Computed values

Formula & Symmetry & Case & Theory & Remark & Result \\
\hline
one Li atom on substrate-free monolayer 1H-MoS$_2$ with a Mo-centred vacancy including three of its first-shell S atoms (cut from the top face) & - & - & RPBE on r2SCAN+rVV10 geometries & the same calculation in r2SCAN+rVV10 missed its lab check & E$_{sheet}$ + E$_{free}$ atom − E$_{sheet}$+atom at the most stable site 2.46 eV; E$_{TS}$ (through-sheet penetration, free atom = 0) -2.25 eV; energy change from an adatom on the pristine sheet to the most stable site -1.05 eV; saddle-point energy for permeation through the sheet, relative to an adatom on the pristine sheet -0.84 eV \\
alpha-quartz silica & - & complex formed by Sn substituting for Si and an O vacancy, charge +1, spin 1/2, about C1 symmetry, nucleus: O with 1 Si at 1.60 Å and 1 Sn at 1.94 Å, 1.94 Å from the atom with the most spin & HSE & this charge is never the stable one & isotropic ¹⁷O HFCC -74.2 MHz; ¹⁷O dipolar hyperfine coupling T (A∥ = a$_{iso}$ + 2T) -12.6 MHz; e²qQ/h for ¹⁷O -5.99 MHz; EFG asymmetry parameter η 0.28; local spin population from Voronoi analysis 0.077 electrons; N$_s$↑ − N$_s$↓ in the atom's PAW sphere 0.009 electrons \\
wurtzite AlN with Ca on 8.33% of the cation sites and Ti on 8.33% of the cation sites & - & stress-free, one quasi-random Al40Ca4Ti4N48 cell, single domain & GGA-PBEsol & not checked against measurements & C$_{11}$ 316 GPa; C$_{12}$ 136 GPa; C$_{13}$ 116 GPa; C$_{33}$ 272 GPa; C$_{44}$ 94 GPa \\
S + Xe system (two neutral atoms in free space) & - & lowest-energy electronic solution found & scalar-relativistic r2SCAN & - & energy of the second-lowest electron configuration found relative to the lowest at r = 2.6 Å 0.14 eV; energy of the second-lowest electron configuration found relative to the lowest at r = 2.8 Å 0.73 eV; energy of the second-lowest electron configuration found relative to the lowest at r = 3 Å 0.58 eV; energy of the second-lowest electron configuration found relative to the lowest at r = 3.25 Å 0.31 eV \\
amorphous InGaZnO4 (cooled at 270 K/ps) & - & In atom (bonded to 4 O and 1 H; to 5 O without the defect; 2.17 Å from the defect) at an O vacancy holding two H (charge 0; as two H on metals; the missing O was bonded to 2 In, 1 Ga and 1 Zn; nearest metals Ga at 1.8 Å, In at 2.2 Å, In at 2.3 Å, Zn at 2.3 Å and In at 3.6 Å) & HSE06 on r2SCAN geometries & such values missed their lab check, which had only other elements; a learned potential made the glass & ¹¹⁵In NQCC (C_Q) -86 MHz \\
the aqueous equilibrium [Pb(OH)(H2O)4]⁺ ⇌ [Pb(OH)2(H2O)2] + H2O + H⁺ & - & - & ωB97M-V/SMD//B3LYP-D4 with 12 explicit outer waters & this method missed its lab check; the method's mean absolute error on like measurements is 1.6 log units & pKa (25 °C) 9.6; ΔG° of reaction at 25 °C 54.6 kJ mol⁻¹ \\
SiH(GeH$_3$)$_2$-SiH$_3$/OH⁻ etch reaction (SiGe cluster model, Si-Si bond breaking, aqueous) & - & 3 additional explicit water molecules, 1 M etchant, associative mechanism & ωB97M-V/SMD//B3LYP-D4 & this method missed its lab check & electronic energy of the product complex relative to the isolated reactants -120.5 kJ mol⁻¹ \\
platinum & #225 & Ti_Pt at the (111) intrinsic stacking fault & PBEsol on r2SCAN geometries & not checked against measurements & segregation energy at the site closest to the fault plane (negative = bound) -0.031 eV; ΔE$_{seg}$ (most favorable site near the fault, negative = segregation favored) -0.062 eV \\
a-HfO$_2$/1L-MoS$_2$ heterostructure & - & O atom (bonded to 5 Hf at 2.10 to 2.71 Å; 4.4 Å from the defect's centre; 4.7 Å into the amorphous HfO2 from the interface) at an O vacancy (charge +2; 2.1 Å into the amorphous HfO2 from the interface) in a stack & PBEsol ΔSCF on HSE06+D3(BJ) geometries & atoms' shifts narrowly missed their lab check; one small model of the interface & O 1s BE shift vs. the same atom without the defect 0.36 eV; O 1s core-level shift in the initial-state approximation, with respect to the same atom in the absence of the defect 0.41 eV; final-state relaxation contribution to the O 1s BE shift vs. the same atom with no defect -0.05 eV \\
Si$_3$H$_8$* dissociation to SiH$_3$SiH$_2$SiH$_2$* + H* over Cl-precovered (10.3 nm⁻²), Si-terminated C54-TiSi$_2$(111) & - & 1.36 nm² surface supercell & RPBE//rev-vdW-DF2 & the layer has a lower arrangement that the search missed; the surface itself rearranges; counts from the reactant's rearranged layer; the top may be too high, as its layer is in a higher form than the reactant's; may include a further rebuilding of the surface & transition-state energy relative to the gas-phase reactant 3.13 eV \\
reaction Ti(N(CH3)2)2(CH3)Cl* → Ti(N(CH3)2)2Cl* + CH3* on Al-terminated Al3Ti(110) & - & - & harmonic transition-state theory on optB88-vdW//rev-vdW-DF2 & the same calculation in rev-vdW-DF2 missed its lab check on barriers & lg(k$_{fwd}$/s⁻¹) at 200 °C 8.6; lg(k$_{fwd}$/s⁻¹) at 300 °C 9.5; lg(k$_{fwd}$/s⁻¹) at 400 °C 10.1; log10 of the backward rate constant in site⁻¹ s⁻¹ at 300 °C and unit coverages 5.3 \\
reaction of TiBr$_4$ with SiH$_4$ to form Ti(SiH$_3$)Br$_3$ and HBr in the gas phase & - & - & CCSD(T)//ωB97X-D3(BJ) & not checked against measurements & heat of reaction ΔH at 298 K 160.8 kJ mol⁻¹ \\
reaction Mo(N(CH3)2)4* + O* → Mo(CH3NCH2)(N(CH3)2)3* + OH* on Mo(110) precovered with 4.6 O per nm² & - & 1.75 nm² surface supercell & harmonic transition-state theory on rev-vdW-DF2 & this method missed its lab check on clean surfaces' barriers; may be too fast, as any rise to the separated fragments isn't counted & log10 of the forward rate constant in s⁻¹ at 200 °C, per site at unit coverages 0.3; log10 of the forward rate constant in s⁻¹ at 300 °C, per site at unit coverages 2.4; log10 of the forward rate constant in s⁻¹ at 400 °C, per site at unit coverages 4.0 \\
rhodium & #225 & substitutional Au & r²SCAN & the same calculation in PBEsol missed its lab check & diagonal component of the isotropic elastic dipole tensor, P$_{11}$ = P$_{22}$ = P$_{33}$ (positive for lattice expansion) 6.3 eV \\
V_Ga–3H near the a-HfO$_2$/a-InGa$_3$Zn$_2$O$_8$ interface & - & in the amorphous InGa$_3$Zn$_2$O$_8$, 3.0 Å away from interface 1 & HISS & one site in one model; includes a wider rearrangement of the stack; not checked against measurements & DFT reaction energy of passivation against H$_2$ molecules, E$_F$ at mid-gap in amorphous InGa$_3$Zn$_2$O$_8$ (negative values exothermic) -6.25 eV \\
the gas-phase reaction SiF3(OEt) → SiF2(OEt) + F & - & - & a collision-limit estimate on r2SCAN-D4//PBE0-D3(BJ) & not checked against measurements & log10 of an upper bound on the high-pressure rate constant in s⁻¹ at 200 °C -55.4; log10 of an upper bound on the high-pressure rate constant in s⁻¹ at 300 °C -42.6; log10 of an upper bound on the high-pressure rate constant in s⁻¹ at 400 °C -33.6 \\